Simulation summary

- Ni5Pt7 (space group P2/m, monoclinic): r2SCAN+rVV10 N(E) within ~0.4 eV of EF 1.032 states/eV per atom, degree of spin polarisation around EF -48.77 %, largest local spin magnetic moment μ_spin 1.001 Bohr magnetons
- Sc3CAs (space group Cmcm): SOGGA (remark: doubtful: it includes the strain energy of another functional's geometry) E_f -0.9 eV per atom
- PdIr2Fe (space group R-3m, rhombohedral), (11-20) slab, d_slab = 6.7 Å: DFT (r2SCAN) net spin moment 0.9 Bohr magnetons per atom
- Zr3S (space group Cmcm, orthorhombic), (010) slab, d_slab = 10.0 Å: DFT-PBEsol calculated energy gap 0.0 eV